DFT results

Be2SnSiAs4 (I-4), Cu incorporated on the Be sublattice (site 2 of 2), 1 out of 10
functional: hybrid DFT (HSE06)
remark: doubtful: it includes the strain energy of another functional's geometry
energy of substitution: 1.34 eV

Pt2AgS4 (I4_1/amd), Br incorporated on the S sublattice, 1 out of 16
functional: r2SCAN+rVV10+SOC
remark: doubtful: it includes the strain energy of another functional's geometry
energy of substitution: 0.39 eV

GeC (P3m1), B substituting for C (site 4 of 5), 1 in 15
functional: DFT-PBEsol
energy of substitution: 0.74 eV

Ta3Al2C (P4_132), Si incorporated on the C sublattice, 1 out of 4
functional: SCAN+rVV10
energy of substitution: 2.63 eV

ZrCuGe2 (P4/nmm), As incorporated on the Ge sublattice (4-fold site), 1 out of 16
functional: r2SCAN+SOC
remark: doubtful: it includes the strain energy of another functional's geometry
energy of substitution: -0.71 eV

ilmenite-type ZnSiO3 (R-3), B incorporated on the Zn sublattice, 1 out of 8
functional: PET-MAD-S 1.6 (machine-learned potential)
energy of substitution: -0.04 eV

Ni4AuAl3 (P4/mmm), Zn substituting for Al (site 1 of 3), 1 in 12
functional: DFT (r2SCAN)
energy of substitution: 0.90 eV

fluorite-type CoSi2 (Fm-3m), Pt incorporated on the Si sublattice, 1 out of 16
functional: BEEF-vdW
energy of substitution: 0.89 eV

CaRhAl5 (P4/mmm), Na substituting for Ca, 1 in 4
functional: PET-OMAD-S (machine-learned potential)
energy of substitution: 1.48 eV

Ta3W2Fe (P4/mmm), Al incorporated on the Fe sublattice, 1 out of 4
functional: N12
remark: doubtful: it includes the strain energy of another functional's geometry
energy of substitution: 0.18 eV

Ir4Cu3O12 (Im-3), Sn incorporated on the Cu sublattice, 1 out of 6
functional: DFT-PBEsol
energy of substitution: -1.53 eV

ordered CdSe0.2Te0.8 (I-4m2), P incorporated on the Te sublattice (site 2 of 2), 1 out of 12
functional: PET-MAD-S 1.6 (machine-learned potential)
energy of substitution: 1.30 eV

Mg3Pt12Ge (P4/mmm), Cd incorporated on the Mg sublattice (site 1 of 2), 1 out of 6
functional: SevenNet-0 (machine-learned potential)
energy of substitution: 1.69 eV

IrSn2 (Fm-3m), W incorporated on the Sn sublattice, 1 out of 16
functional: GAM
remark: doubtful
energy of substitution: 1.73 eV

post-titanite CaGe2O5, Au incorporated on the Ge sublattice (6-fold site), 1 out of 8
functional: DFT-PBEsol
energy of substitution: 6.26 eV

Sc2Se (P6_3/mmc), S incorporated on the Se sublattice, 1 out of 8
functional: r2SCAN+SOC
energy of substitution: -0.57 eV

MoP2 (Cmc2_1), Pd incorporated on the Mo sublattice, 1 out of 12
functional: MACE-MPA-0 (machine-learned potential)
energy of substitution: 2.00 eV

Ba5Cr5O14 (P-3m1), Mo incorporated on the Cr sublattice (site 3 of 3), 1 out of 5
functional: DFT-PBEsol
remark: not the ground state; doubtful: the cell isn't fully relaxed
energy of substitution: 0.92 eV

MnB2 (P6/mmm), Al incorporated on the B sublattice, 1 out of 16
functional: optB86b-vdW
remark: doubtful: it includes the strain energy of another functional's geometry
energy of substitution: 3.37 eV

Mg2RhGa (P63/mmc), Si substituting for Ga, 1 in 8
functional: GAM
remark: doubtful: it includes the strain energy of another functional's geometry
energy of substitution: -0.09 eV

Nb4CuSi (P4/mcc), Au incorporated on the Cu sublattice, 1 out of 4
functional: DFT (r2SCAN)
energy of substitution: -0.02 eV

MgCd3Hg2Te6 (P3m1), In substituting for Cd (site 1 of 3), 1 in 9
functional: hybrid DFT (HSE06)
remark: doubtful
energy of substitution: 1.16 eV

Pb3Hf2SnO9 (P3m1), Sb incorporated on the Pb sublattice (site 3 of 3), 1 out of 9
functional: hybrid DFT (HSE06)
remark: doubtful: it includes the strain energy of another functional's geometry
energy of substitution: 2.58 eV

YCu2Al3 (P6/mmm), Ca incorporated on the Y sublattice, 1 out of 6
functional: r2SCAN+D3(BJ)+SOC
remark: doubtful: it includes the strain energy of another functional's geometry
energy of substitution: 0.71 eV

RbLiCrO4 (P6_3), Hg incorporated on the Li sublattice, 1 out of 6
functional: DFT (LDA)
remark: doubtful: it includes the strain energy of another functional's geometry
energy of substitution: 4.75 eV

Nb2FeB2 (P4/mbm), Ru substituting for Fe, 1 in 6
functional: MACE-MPA-0 (machine-learned potential)
energy of substitution: -0.16 eV

Ta3Mn (P4/mmm), Zr incorporated on the Ta sublattice (13-fold site), 1 out of 24
functional: DFT (r2SCAN)
energy of substitution: 0.54 eV

Sn7Si9 (Cm), Al substituting for Si (site 3 of 9), 1 in 27
functional: PET-MAD-S 1.6 (machine-learned potential)
energy of substitution: 0.37 eV

Ba2LaTaO6 (R-3), Cd incorporated on the La sublattice, 1 out of 4
functional: mBEEF
remark: doubtful: it includes the strain energy of another functional's geometry
energy of substitution: 7.70 eV

Ta6WMo5 (C2/m), vanadium incorporated on the Mo sublattice (site 3 of 3), 1 out of 10
functional: DFT (r2SCAN)
energy of substitution: 0.45 eV

Zr3Ir4 (R-3), Pt incorporated on the Ir sublattice (14-fold site), 1 out of 16
functional: PET-OMAD-S (machine-learned potential)
energy of substitution: -0.64 eV

spinel ZnGa2O4 (Fd-3m), Be incorporated on the Zn sublattice, 1 out of 4
functional: PET-OMat-S (machine-learned potential)
energy of substitution: -1.30 eV